Formula	Space group	System	Functional	Remark	Smallest-magnitude ¹¹B A-tensor principal component [MHz]	Principal ¹¹B hyperfine coupling constant with the second-largest absolute value [MHz]	Principal ¹¹B hyperfine coupling constant with the largest absolute value [MHz]	Core contribution to A_iso(¹¹B) [MHz]
h-BN	P63/mmc	Si on B's site next to interstitial H, at the measured lattice, charge +1, spin 1/2, about Cs symmetry, nucleus: B with 3 N at 1.42 to 1.47 Å, 2.65 Å from the atom with the most spin, mean of 2 alike	HSE06	this charge is never the stable one; in a test radical the isotropic part was over 25% off the all-electron value	0.28	-1.03	-2.31	-0.65